Simulation summary

r2SCAN on r2SCAN+rVV10 geometries run on clean amorphous InGaZnO4, surface Zn atom (bonded to 3 O, and to P of the adsorbate; 1.6 Å below the adsorbate-free surface's top heavy atom) beside intact adsorbed PH3, at a coverage of 0.86/nm² (remark: one small patch, and a learned potential made the glass) finished: Bader charge of Zn (ground state) = 1.18 e, Bader charge of Zn (with the core hole, counting its charge) = 1.75 e
r2SCAN on r2SCAN+rVV10 geometries run on hydroxylated wurtzite ZnO(0001), with 5.6 bridging OH per nm², surface Zn atom (bonded to 4 O; 1.3 Å below the adsorbate-free surface's top heavy atom; one of 2 alike) beside reacted acetylacetone (enol) (split into C5H7O2 (on Zn) and H (on O)), coverage 0.92 per nm² (remark: the slab has an unscreened polarization field; other products may be lower) finished: Bader charge of Zn (ground state) = 1.28 e, Bader charge of Zn (with the core hole, counting its charge) = 1.85 e, range of the initial-state Zn 2p3/2 shifts over the like atoms (highest less lowest) = 0.08 eV